Calculated properties

formula  space group  theory  result
Cd2Sn2S3Se  #160  DFT-PBEsol  mass per unit volume 5.941 g/cm3; nearest-neighbor distance averaged over all atoms 2.782 angstrom; unit-cell parameter a 3.989 angstrom; c-axis lattice parameter 38.79 angstrom; average Cd-site bond length (6 nearest neighbors) 2.756 angstrom
Ca2GeTe3  #164  DFT-r2SCAN  mass per unit volume 4.800 g/cm3; nearest-neighbor distance averaged over all atoms 3.112 angstrom; unit-cell parameter a 4.427 angstrom; c-axis lattice parameter 10.92 angstrom; average Ge-site bond length (6 nearest neighbors) 3.056 angstrom